{"compound": "c-boron nitride", "system": "Cr at the B position, charge +1, spin 1, about Td symmetry, nucleus: B with 4 N at 1.54 to 1.57 Å, 2.62 Å from the atom with the most spin, mean of 12 alike", "method": "HSE06 hybrid DFT", "e²qQ/h for ¹¹B [MHz]": -0.43, "η_EFG": 0.89, "local spin population from Voronoi analysis [electrons]": 0.011, "spin-up minus spin-down s occupation in the atom's PAW sphere [electrons]": 0.003, "p-orbital spin population in the atom's PAW sphere [electrons]": 0.008}